the gas-phase reaction W(OiPr)6 → W(OH)(OiPr)5 + propene was studied in PBE0-D3(BJ) (remark: not checked against measurements), where its H_TS − H_reactants at 298 K, single step equals 231.8 kJ mol⁻¹ and its Δ‡S (one step, 298 K, 1 bar) equals 17 J/(mol K).

Within CCSD(T)//PBE0-D3(BJ), the gas-phase reaction BiH2(NEt2) → BiH + HNEt2 (remark: not checked against measurements; the products need a change of spin) is found to have a H_TS − H_reactants at 298 K, single step of 125.0 kJ mol⁻¹.

Within PBE0-D3(BJ)//ωB97X-D3(BJ), the gas-phase oxidative addition IrCl(CO)2 + NH3 → IrH(NH2)Cl(CO)2 (remark: the same calculation in ωB97M-V missed its lab check on activation energies) is found to have an activation enthalpy at 298 K relative to the separated reactants on the singlet surface of 8.4 kJ mol⁻¹.

the gas-phase reaction MoCl5 + Si(NH2)4 → Mo(NHSi(NH2)3)Cl4 + HCl (second reactant: a molecular model of an amino group; surface modeled: silicon nitride) was studied in PBE0-D3(BJ)//ωB97X-D3(BJ) (ωB97X-V for some structures) (remark: not checked against measurements; another of the model's groups binds in the highest saddle, which may lie too low), where its 298 K activation enthalpy for the doublet channel measured from the separated-reactant asymptote equals -25.5 kJ mol⁻¹.

the gas-phase reaction As(OiPr)3 → As(OH)(OiPr)2 + propene was studied in r²SCAN-D4//PBE0-D3(BJ) (remark: not checked against measurements), where its H_TS − H_reactants at 298 K, single step equals 219.7 kJ mol⁻¹.

the silylation channel of the gas-phase SiH2I2 + SiH4 reaction leading to SiH3SiHI2 + H2 was studied in PW6B95-D3(BJ)//ωB97X-D3(BJ) (remark: not checked against measurements), where its activation enthalpy at 298 K relative to the separated reactants on the singlet surface equals 253.2 kJ mol⁻¹.

the gas-phase reaction SiF3(NEt2) → SiF3(NHEt) + C2H4 was studied in ωB97M-V//PBE0-D3(BJ) (remark: not checked against measurements), where its H_TS − H_reactants at 298 K, single step equals 309.9 kJ mol⁻¹, its one-step activation free energy at 298 K and 1 bar equals 310 kJ mol⁻¹, its one-step activation free energy at 500 K and 1 bar equals 309 kJ mol⁻¹ and its one-step activation free energy at 700 K and 1 bar equals 308 kJ mol⁻¹.

the gas-phase protolysis ZrCl4 + HI → ZrCl3I + HCl was studied in r²SCAN-D4//ωB97X-D3(BJ) (remark: the same calculation in ωB97M-V missed its lab check on activation energies), where its activation enthalpy at 298 K relative to the separated reactants on the singlet surface equals 19.7 kJ mol⁻¹.

Within r²SCAN-D4//PBE0-D3(BJ), the gas-phase reaction BiH2(OiPr) → BiH3 + Me2CO (remark: not checked against measurements) is found to have a H_TS − H_reactants at 298 K, single step of 179.7 kJ mol⁻¹.

the gas-phase abstraction Zn(C2H5)2 + H → Zn(CH3CH)(C2H5) + H2 was studied in PW6B95-D3(BJ)//ωB97X-D3(BJ) (remark: the same calculation in ωB97M-V missed its lab check on activation energies), where its 298 K activation enthalpy for the doublet channel measured from the separated-reactant asymptote equals 12.0 kJ mol⁻¹.

the gas-phase reaction Al(C2H5)2Cl → AlH(C2H5)Cl + C2H4 was studied in rev-vdW-DF2//PBE0-D3(BJ) (remark: the same calculation in ωB97M-V missed its lab check on main-group barriers), where its transition-state enthalpy relative to reactants at 298 K, one step equals 117.1 kJ mol⁻¹.

Within CCSD(T)//ωB97M-V, the gas-phase reaction Ta(NEt)Et3 → Ta(NEt)HEt2 + C2H4 (remark: not checked against measurements; the saddle lies below the separated products) is found to have a H_TS − H_reactants at 298 K, single step of 111.6 kJ mol⁻¹.

the gas-phase reaction SnH3(SiH3) → SnH2 + SiH4 was studied in PBE0-D3(BJ) (remark: not checked against measurements), where its H_TS − H_reactants at 298 K, single step equals 135.2 kJ mol⁻¹ and its Δ‡S (one step, 298 K, 1 bar) equals 3 J/(mol K).

Within ωB97M-V//ωB97X-D3(BJ), the gas-phase reaction SiCl3(CH2CH2CH3) + SiH3OSiOSiH3 → SiCl(OSiH3)2(SiCl2(CH2CH2CH3)) (second reactant: a molecular model of a twofold Si, which is a silylene; surface modeled: silica) (remark: not checked against measurements) is found to have an activation enthalpy at 298 K relative to the separated reactants on the singlet surface of 53.2 kJ mol⁻¹.

Within ωB97M(2)//PBE0-D3(BJ), the gas-phase reaction ZnBr2 + H2S → ZnBr(SH) + HBr (remark: not checked against measurements; the saddle lies below the separated products; the barrier from the reactants' complex may be much higher) is found to have a one-step barrier height in enthalpy at 298 K with respect to the free reactants of 48.3 kJ mol⁻¹.

Within PBE0-D3(BJ)//ωB97X-D3(BJ), Ga(CH3)3 + HI → Ga(CH3)2I + CH4 (gas-phase protonolysis) (remark: the same calculation in ωB97M-V missed its lab check on activation energies) is found to have an activation enthalpy at 298 K relative to the separated reactants on the singlet surface of 0.6 kJ mol⁻¹.

Within CCSD(T)//PBE0-D3(BJ), the gas-phase reaction SiCl3(NHiPr) → SiHCl3 + HN=CMe2 (remark: not checked against measurements) is found to have a H_TS − H_reactants at 298 K, single step of 289.5 kJ mol⁻¹.

Within PW6B95-D3(BJ)//ωB97X-D3(BJ), the gas-phase ligand exchange Pt(acac)2 + BH3 → PtH(acac) + BH2OC(CH3)(CHC(CH3)(O)) (acac: acetylacetonate) (remark: not checked against measurements) is found to have an activation enthalpy at 298 K relative to the separated reactants on the singlet surface of 21.6 kJ mol⁻¹.

Within r²SCAN-D4//PBE0-D3(BJ), the gas-phase reaction P(OMe)3 + NH3 → P(NH2)(OMe)2 + MeOH (remark: not checked against measurements; the barrier from the reactants' complex may be much higher) is found to have a one-step barrier height in enthalpy at 298 K with respect to the free reactants of 176.1 kJ mol⁻¹.

Within r²SCAN-D4//PBE0-D3(BJ), the gas-phase reaction SiH2Cl2 + NH3 → SiHCl2(NH2) + H2 (remark: not checked against measurements; the barrier from the reactants' complex may be much higher) is found to have a one-step barrier height in enthalpy at 298 K with respect to the free reactants of 127.3 kJ mol⁻¹.

Within CCSD(T)//PBE0-D3(BJ), the gas-phase reaction MoOF4 + SiH4 → Mo(O)HF3 + SiH3F (remark: not checked against measurements) is found to have a one-step barrier height in enthalpy at 298 K with respect to the free reactants of 87.1 kJ mol⁻¹.

Within CCSD(T)//PBE0-D3(BJ), the gas-phase reaction Y(OiPr)3 + NH3 → Y(NH2)(OiPr)2 + iPrOH (remark: not checked against measurements; the saddle lies below the separated products; the reactants first form a complex; the barrier from the reactants' complex may be much higher) is found to have a one-step barrier height in enthalpy at 298 K with respect to the free reactants of -32.5 kJ mol⁻¹.

the gas-phase reaction GaCl2(StBu) → GaCl2(SH) + Me2C=CH2 was studied in ωB97M-V//PBE0-D3(BJ) (remark: not checked against measurements), where its H_TS − H_reactants at 298 K, single step equals 198.5 kJ mol⁻¹, its one-step activation free energy at 298 K and 1 bar equals 190 kJ mol⁻¹, its one-step activation free energy at 500 K and 1 bar equals 186 kJ mol⁻¹ and its one-step activation free energy at 700 K and 1 bar equals 181 kJ mol⁻¹.

the gas-phase reaction MoO2Br2 + SiH3NHSiH3 → MoO2(N(SiH3)2)Br + HBr (second reactant: a molecular model of an imide bridge; surface modeled: silicon nitride) was studied in PW6B95-D3(BJ)//ωB97X-D3(BJ) (remark: not checked against measurements), where its activation enthalpy at 298 K relative to the separated reactants on the singlet surface equals 66.6 kJ mol⁻¹.

the oxidative addition of CH3CH2I to Rh(acac)(CO) to form Rh(C2H5)(acac)I(CO) in the gas phase (acac: acetylacetonate) was studied in PBE0-D3(BJ)//ωB97X-D3(BJ) (remark: the same calculation in ωB97M-V missed its lab check on activation energies; backside and radical paths weren't searched), where its activation enthalpy at 298 K relative to the separated reactants on the singlet surface equals -40.9 kJ mol⁻¹.

the gas-phase reaction SiHF3 → SiF2 + HF was studied in r²SCAN-D4//PBE0-D3(BJ) (remark: the same calculation in ωB97M-V missed its lab check on main-group barriers), where its transition-state enthalpy relative to reactants at 298 K, one step equals 348.5 kJ mol⁻¹.

Within PBE0-D3(BJ), the gas-phase reaction Al(OiPr)3 → AlH(OiPr)2 + Me2CO (remark: not checked against measurements; the saddle lies below the separated products) is found to have a H_TS − H_reactants at 298 K, single step of 139.2 kJ mol⁻¹ and a Δ‡S (one step, 298 K, 1 bar) of 18 J/(mol K).

the gas-phase reaction HN(CH3)2 + cyclo[CH2SiH2CH2SiH2] → CH3N(CH3)SiH2CH2SiH2CH3 (second reactant: a molecular model of a carbosilane ring of two Si; surface modeled: a low-k organosilicate) was studied in r²SCAN-D4//ωB97X-D3(BJ) (remark: not checked against measurements), where its activation enthalpy at 298 K relative to the separated reactants on the singlet surface equals 90.8 kJ mol⁻¹.

the gas-phase reaction GaH2I → GaH + HI was studied in ωB97M-V//PBE0-D3(BJ) (remark: not checked against measurements), where its H_TS − H_reactants at 298 K, single step equals 202.9 kJ mol⁻¹, its one-step activation free energy at 298 K and 1 bar equals 200 kJ mol⁻¹, its one-step activation free energy at 500 K and 1 bar equals 198 kJ mol⁻¹ and its one-step activation free energy at 700 K and 1 bar equals 197 kJ mol⁻¹.

Within PW6B95-D3(BJ)//ωB97X-D3(BJ), the gas-phase reaction Ti(N(CH3)2)4 + C6H5OH → Ti(OC6H5)(N(CH3)2)3 + HN(CH3)2 (second reactant: a molecular model of a phenolic hydroxyl; surface modeled: an oxidised carbon mask, or a resist) (remark: not checked against measurements) is found to have an activation enthalpy at 298 K relative to the separated reactants on the singlet surface of -18.2 kJ mol⁻¹.

the gas-phase reaction Ru(C2H5)Cp(CO) + SiH3NHSiH3 → RuH(N(SiH3)2)(C2H5)Cp(CO) (second reactant: a molecular model of an imide bridge; surface modeled: silicon nitride) was studied in PBE0-D3(BJ)//ωB97X-D3(BJ) (remark: not checked against measurements), where its activation enthalpy at 298 K relative to the separated reactants on the singlet surface equals 60.1 kJ mol⁻¹.

Within ωB97M-V//PBE0-D3(BJ), the gas-phase reaction W(OiPr)6 + NH3 → W(NH2)(OiPr)5 + iPrOH (remark: not checked against measurements; the barrier from the reactants' complex may be much higher) is found to have a one-step barrier height in enthalpy at 298 K with respect to the free reactants of 117.2 kJ mol⁻¹, a ΔG^‡ at 298 K, 1 bar for one step, referenced to isolated reactants of 166 kJ mol⁻¹, a ΔG^‡ at 500 K, 1 bar for one step, referenced to isolated reactants of 199 kJ mol⁻¹ and a ΔG^‡ at 700 K, 1 bar for one step, referenced to isolated reactants of 231 kJ mol⁻¹.